Simulation summary

Calculations on a C atom (in C6H16NSi; bonded to H, N and 2 C; one of 2 alike) of reacted SiH3(NiPr2) (split into C6H16NSi (on O) and H (on Si)) on am-SiO$_{2}$ with a surface OH concentration of 4.1 per nm² (surface coverage 0.69 nm⁻²) with PBEsol ΔSCF on r2SCAN+rVV10 geometries (remark: not checked against measurements; one small patch, and a learned potential made the glass; the surface is metastable, as it has a lower form; other products may be lower) yield a core-level C 1s binding-energy shift (relative to C bonded to H, N and 2 C in gaseous SiH3(NiPr2)) of 0.08 eV.
Calculations on a C atom (in C8H8O2Ru; bonded to O and Ru, and to 3 Ru of the surface; one of 2 alike) of reacted tricarbonyl(1,3-cyclohexadiene)ruthenium (split into C8H8O2Ru (on Ru) and CO (on Ru)) on bare Ru(0001) (coverage 0.99 per nm²) with r2SCAN ΔSCF on r2SCAN+rVV10 geometries (remark: not checked against measurements; other products may be lower) yield a core-level C 1s binding-energy shift (relative to C bonded to O and Ru in gaseous Ru(chd)(CO)3, after adding the adsorbate-free surface's work function) of -2.75 eV, an initial-state part of the C 1s shift (relative to C bonded to O and Ru in gaseous Ru(chd)(CO)3, after adding the adsorbate-free surface's work function) of 0.41 eV and a final-state (screening) part of the C 1s shift (relative to C bonded to O and Ru in gaseous Ru(chd)(CO)3, after adding the adsorbate-free surface's work function) of -3.16 eV.